Formula & Space group & System & Theory & Remark & Result \\
\hline
amorphous organosilicate dielectric (SiCOH) averaging 0.67 methyl groups per silicon atom (simulated as Si$_{27}$C$_{18}$O$_{45}$H$_{54}$) & - & reaction Si-CH3 + HCl → Si-Cl + CH4 of one molecule with one Si-CH3 bond, averaged over 3 representative bonds & rev-vdW-DF2 on r²SCAN+rVV10 geometries & barely checked against measurements; the glass is a bond-switching model; probably about 0.2 eV too low, to judge by coupled cluster on molecules & barrier height ΔE‡ relative to the infinitely separated molecule and glass 1.68 eV; reaction barrier measured from the molecule's most stable state beside the bond 1.84 eV \\
one Zr atom on a free-standing 1H-WS$_2$ sheet with a WS3 vacancy complex cut from the top side, three S neighbours of the missing W being absent & - & - & r²SCAN+rVV10 & not checked against measurements; the atom falls into the opening, which then holds it; a hop in from further out wasn't calculated; leaving the opening costs more & out-of-plane diffusion barrier across the sheet from the top side, from the landing site 0.00 eV; bottom-to-top penetration barrier (E$_b$) from the as-landed adsorbed state 0.00 eV \\
the gas-phase dissociative electron attachment e⁻ + AlMe(SiMe3) → AlMe + SiMe3⁻ & - & - & r²SCAN-D4//ωB97X-D3(BJ) & not checked against measurements & thermochemical reaction threshold ΔE(0 K) 0.87 eV \\
GaN (gallium nitride) & - & sulfur-iron pair (S$_\text{N}$–Fe$_\text{Ga}$), q = +1, C3v & HSE06 at r²SCAN's lattice & - & average S–Ga bond length over 3 bonds to the defect S 2.255 Å \\
(101) face of low cristobalite (SiO$_2$) bearing 4.9 F atoms per nm² & - & etch step (*O)SiF3 + H(g) → *OH + SiF3(g) (H• breaking the last Si-O back bond, from the O side; once the site has reacted with 2 HF), 1.63 nm² surface cell & HSE06-D3(BJ)//r²SCAN+rVV10 & - & calculated electronic gap of the starting thin slab model, counting surface states 8.10 eV; slab valence band maximum (VBM) including surface states, relative to vacuum, before reaction -10.12 eV; position of the slab's lowest empty level prior to reaction, with the vacuum level set to zero -2.02 eV; calculated thin-slab band gap including surface states at the transition state 3.24 eV; calculated E$_{LUMO}$ − E$_{HOMO}$ of the reacted thin slab (surface states counted, any gas product removed) 8.05 eV; E$_{HOMO}$ of the reacted slab (E$_{vac}$ = 0, any gas product removed) -10 eV \\
gas-phase reaction CH3NH2 → CH3 + NH2 & - & - & a collision-limit estimate on ωB97M-V//PBE0-D3(BJ) with Lindemann falloff & not checked against measurements & log10(k$_{max}$ / s⁻¹) at 300 °C in 100 Pa N$_2$, with k$_{max}$ an upper bound on the rate constant -16.6 \\
Ru monomer on Cu(100) & - & - & r²SCAN+rVV10 & this method missed its lab check on metal adatoms & atomic adsorption energy with respect to the isolated atom (negative means binding) -3.853 eV \\
vacant O site in amorphous In–Ga–Zn oxide (In:Ga:Zn = 3:2:1) & - & structure 2, 174 atoms per cell, E$_F$ = E$_C$, μ = ½E(O$_2$) & r²SCAN & a learned potential made the glass; not checked against measurements & min. E$_f$ over sites (charge state 0) 1.80 eV \\
reaction H2* → 2 H* on Mo(110) precovered with 2.3 PhEt per nm² & - & 1.75 nm² cell, PhEt: ethylbenzene & r²SCAN+rVV10//rev-vdW-DF2 & the same calculation in rev-vdW-DF2 missed its lab check on clean surfaces' barriers & E$_a$,rev (from separately adsorbed products) 1.15 eV; transition-state energy referenced to the vapour-phase reactant -0.42 eV \\
CH$_2$CCHC on O-precovered Ir(111) (3.9 O/nm²) & - & surface cell area 1.03 nm² & optB88-vdW//rev-vdW-DF2 & the same calculation in rev-vdW-DF2 missed its lab check on clean surfaces & formation energy with CH$_4$(g) and H$_2$(g) as reference states 4.29 eV; change in adsorption energy relative to the clean surface (positive = weaker binding) 0.56 eV \\
amorphous In-Ga-Zn-O (In:Ga:Zn = 5:1:6) & - & O atom (bonded to 2 In and 2 Zn; 3.65 Å from the defect) at interstitial H (charge +1; as a hydroxyl; nearest metals Zn at 2.5 Å, In at 2.6 Å, In at 2.7 Å, In at 3.1 Å and Ga at 3.2 Å) & r²SCAN & such values missed their lab check; a learned potential made the glass & oxygen-17 quadrupolar coupling C_Q -3.10 MHz; EFG asymmetry parameter η 0.37 \\
gas-phase formation of ScBr$_2$Cl and HBr from ScBr$_3$ and HCl by protonolysis & - & - & ωB97X-D3(BJ) & - & entropy of reaction at 298 K and 1 bar 11.8 J/(mol K); zero-point energy difference (products minus reactants) -1.0 kJ mol⁻¹ \\
amorphous Ga-Zn oxide (Ga:Zn = 2:1) & - & H atom (neighbours Zn at 1.71 Å (which has 3 O), Ga at 1.76 Å (4 O); nearest O at 2.45 and 2.56 Å) at an O vacancy holding one H (charge 0; as H on metal; the missing O was bonded to 2 Ga and 2 Zn; nearest metals Zn at 1.7 Å, Ga at 2.1 Å, Zn at 2.4 Å, Ga at 2.5 Å and Ga at 3.5 Å) & r²SCAN & a learned potential made the glass; this form is never the stable one in HSE06 & local s spin magnetization inside the PAW sphere 0.001 electrons \\
bare (0001) face of ruthenium & - & NH3 adsorbed, 1.01 nm² supercell & rev-vdW-DF2//r²SCAN+rVV10 & this method missed its lab check on desorption & adsorption energy for molecular (undissociated) adsorption, negative if favorable -1.18 eV \\
Si(100)-(2×1) with 0.5 ML OH and 0.5 ML H (one of each on every dimer, OH all on one side of the row) & - & band of the O-H stretch of OH bonded to Si (4 modes per cell), cell area 1.2 nm² & r²SCAN+rVV10 & not checked against measurements; this method's intensities are noisy on Si and Ge, and weak ones by twofold or more & IR intensity per cell with the field normal to the surface 85 km/mol \\
cleavage of the W(O)H–H bond in gas-phase W(O)H$_2$ & - & - & ωB97M-V//ωB97X-D3(BJ) & not checked against measurements & BDE at 0 K 3.35 eV \\
the second transition state in the aqueous oxidation of the Ge-Si bond of Ge(SiH3)(OH)2-SiH3 (a cluster model of SiGe) by H2O2 & - & 1 further explicit water, etchant at 1 mol/L, multistep oxidation; at this point: Ge-Si breaks & ωB97M-V/SMD//B3LYP-D4 & - & Ge-Si WBO (bond to leaving group) 0.63; charge of the central Ge in Knizia's intrinsic atomic orbital scheme 0.66 e; IAO charge on the leaving Si 0.73 e \\
bare, unpassivated amorphous InGaZnO$_4$ & - & Ru atom (bonded to 10 C, and to Zn of the surface) of intact adsorbed Ru(EtCp)2, adsorbate coverage of 0.86 per nm² & r²SCAN on r²SCAN+rVV10 geometries & one small patch, and a learned potential made the glass; a bond of the surface opens & Q$_{Bader}$ of Ru (ground state) 0.55 e; Bader atomic charge q(Ru) in the core-hole final state, hole charge counted 0.31 e; gain in QTAIM electron population of the adsorbate due to the core hole (exaggerates the charge transfer) 0.20 \\
Ti(C$_2$H$_4$)Cl$_3$* → TiCl$_3$* + C$_2$H$_4$* on Al-terminated γ-TiAl(110) & - & - & optB88-vdW//rev-vdW-DF2 & this method puts whole depositions too far uphill & ΔE$_{rxn}$ (species adsorbed separately) 0.63 eV \\
H$_2$O(a) → OH(a) + H(a) on Si-terminated t-MoSi$_2$(112) predosed to a coverage of 14.5 O atoms/nm² & - & surface cell area 1.24 nm² & RPBE//rev-vdW-DF2 & the surface itself rearranges; the layer has a lower arrangement that the search missed; the barrier may be too high, as the path starts above the reactants' lowest state; the layer rearranges into a higher form than its reference, and a lower one may exist; may include a further rebuilding of the surface & E$_{TS}$ − E$_{IS}$, with the adsorbed reactant as initial state 1.39 eV \\
gas-phase dissociation GeMe2(iPr) → GeMe2 + iPr & - & - & r²SCAN-D4//ωB97X-D3(BJ) & not checked against measurements; a structure keeps a stray imaginary mode & BDE at 0 K 1.72 eV \\
tetragonal (P42/nmc) ZrO2 with Nb on 3.12% of the cation sites and N on 1.56% of the anion sites & - & stress-free, one quasi-random Zr31NbO63N cell & r²SCAN+rVV10 & this method missed its lab check & one third of the trace of the static dielectric tensor at fixed strain 49.0; minimum principal value of the static relative permittivity tensor at fixed strain 18.5; intermediate principal static dielectric constant (strain-clamped) 63.0; largest principal static dielectric constant at fixed strain 65.4 \\
tetragonal (P42/nmc) ZrO2 with Sc on 6.25% of the cation sites and compensating vacancies on 1.56% of the O sites & - & clamped to the polar phase's (001) plane at +1% biaxial strain, in its own lowest orientation, one quasi-random Zr30Sc2O63 cell & r²SCAN+rVV10 & this method missed its lab check & energy relative to the polar orthorhombic Pca2_1 film 24.2 meV per formula unit \\
amorphous In-Ga-Zn-O (In:Ga:Zn = 4:1:1) & - & In atom (bonded to 6 O; 3.83 Å from the defect) at interstitial H (charge -1; as a hydroxyl; nearest metals In at 2.3 Å, Zn at 2.4 Å, In at 2.5 Å, Zn at 2.5 Å and In at 2.7 Å) & r²SCAN & not checked against measurements; a learned potential made the glass; it may ionize in a larger cell; metals trap two of the electrons, and in HSE06 such forms are almost never as stable as charge +1; without the cell's charged background, about 0.2 eV higher per unit of positive charge; with the core hole its sign may differ & initial-state In 1s binding energy relative to the average for indium in the defect-free film -0.14 eV; In 1s binding energy shift without final-state effects, relative to the same atom in the absence of the defect 0.24 eV \\
appearance of Br⁺ from gaseous IrBr$_2$ under electron impact (co-products: IrBr + 2 e⁻) & - & - & PBE0-D3(BJ)//ωB97X-D3(BJ) & not checked against measurements; includes a large, rough spin-orbit shift & thermochemical reaction threshold ΔE(0 K) 15.24 eV \\
CuAu-I ordered InGaAs$_2$ & P$\bar{4}$m2, #115 & arsenic-on-gallium antisite (As$_\text{Ga}$), atomically ordered alloy, global-minimum geometry for each charge state q & DD-r²SCAN & not checked against measurements & relaxation volume for q = +2, E$_F$ at the VBM 8.9 Å³; charge-state +2 relaxation volume, Fermi level pinned to the conduction band edge 40.8 Å³; slope of defect formation energy vs. (001) biaxial tensile strain, charge state +2, Fermi level at VBM -102 meV/%; strain derivative of the defect formation energy, dE_f/dε, for uniaxial tensile stress along [100] (tetragonal cell axes), q = +2, E$_F$ at the VBM -50 meV/% \\
gas-phase reaction Hf(NEtMe)(OMe)3 → Hf(OMe)3 + NEtMe & - & - & PBE0-D3(BJ) & - & d(Hf-N) to the leaving ligand in the reactant 2.044 Å; total Wiberg-Mayer bond order to the leaving ligand 0.92; compliance-based force constant of the bond that breaks 298 N/m; Bader fragment charge of the leaving ligand before dissociation -0.61 e; electronic dissociation energy to frozen fragments 392 kJ mol⁻¹ \\
non-crystalline HfSiO$_4$ & - & one Ar atom & transition-state theory on rev-vdW-DF2 on r²SCAN+rVV10 geometries & not checked against measurements; a learned potential made the glass; uncertain by an order of magnitude or more; a real film may be far more permeable; in some cells the top is approximate, as no saddle converged & log10 permeability in mol/(m s Pa) at 25 °C (dilute-gas limit, median of 5 cells) -51.3; log10 permeability in mol/(m s Pa) at 200 °C (dilute-gas limit, median of 5 cells) -37.6; log10 permeability in mol/(m s Pa) at 400 °C (dilute-gas limit, median of 5 cells) -30.6; log10 permeability in mol/(m s Pa) at 900 °C (dilute-gas limit, median of 5 cells) -23.6 \\
gas-phase reaction Ti(MeCp)(OiPr)3 → Ti(MeCp)(OH)(OiPr)2 + propene & - & - & ωB97M-V//PBE0-D3(BJ) & not checked against measurements & heat of reaction at 298 K (ΔH, negative if exothermic) 73.6 kJ mol⁻¹; ΔG$_r$ at 298 K and 1 bar 20 kJ mol⁻¹; ΔG$_r$ at 500 K and 1 bar -20 kJ mol⁻¹; ΔG$_r$ at 700 K and 1 bar -60 kJ mol⁻¹ \\
amorphous indium zinc oxide with an atomic In:Zn ratio of 1:2 & - & Zn atom (bonded to 4 O; 3.98 Å from the defect) at an O vacancy (charge 0; the missing O was bonded to 1 In and 3 Zn; nearest metals In at 1.9 Å, Zn at 2.0 Å, Zn at 2.5 Å, Zn at 2.6 Å and Zn at 3.3 Å) & r²SCAN & such values missed their lab check; a learned potential made the glass; the structure isn't a minimum in HSE06; includes a lasting rearrangement of the glass & ⁶⁷Zn C_Q 22.5 MHz; EFG asymmetry parameter η 0.64 \\
polar orthorhombic HfO$_2$ (space group 29) with cation-site Sr at 3.12% and compensating O vacancies on 1.56% of the O sublattice & - & (111) epitaxial film, biaxial strain of -1%, alloy modelled by one Hf$_{31}$SrO$_{63}$ SQS, spatially uniform switching via a tetragonal structure & r²SCAN & not checked against measurements; the tetragonal structure is distorted & energy barrier to polarisation reversal, ΔE$_b$ 67.7 meV per formula unit; energy offset of the reversed-polarization state from the starting state, without dopant migration 34.3 meV per formula unit; ½ΔP on switching, c-axis component 49.6 μC/cm2 \\
reaction Al(CH3)2(Cp)* → Al(CH3)2* + (Cp)* on Al-terminated θ-CuAl2(001) & - & - & RPBE//rev-vdW-DF2 & DFT didn't follow the whole path; the top lies below the separated reactants or products & transition-state energy referenced to the vapour-phase reactant 0.43 eV \\